Ta6Nb (R-3) was studied in DFT (r2SCAN), where its theoretical bandgap equals 0.00 eV.
Within r2SCAN+SOC, the (100) surface of In2AlAs2Sb (I-4m2) (6.5 Å film) is found to have a theoretical bandgap of 0.27 eV.
Within GW (G0W0 from r2SCAN), Ag2TaNbO6 (P4/mmm) is found to have a theoretical bandgap of 2.76 eV.
Pb2SnSSe2 (P-3m1, no. 164) was studied in hybrid DFT (HSE06), where its theoretical bandgap equals 0.41 eV.
Within DFT (PBEsol), Ca3MgIn4 (P4/mmm, no. 123) is found to have a theoretical bandgap of 0.00 eV.
Y5RhAu4 (P4/mmm, no. 123) was studied in r2SCAN+SOC, where its theoretical bandgap equals 0.00 eV.
Mo4Se7S (R3m, no. 160) was studied in GW (G0W0 from r2SCAN), where its theoretical bandgap equals 1.30 eV.
Within DFT (PBEsol), TaNbAs2Se2 (C2/c, no. 15) is found to have a theoretical bandgap of 0.00 eV.